Simulation summary

* orthorhombic Sr3Cu2Si3 (space group Cmcm): r2SCAN ⟨V_Bader⟩(Sr) 20.0 Å^3, ⟨V_Bader⟩(Cu) 20.8 Å^3, ⟨V_Bader⟩(Si) 29.7 Å^3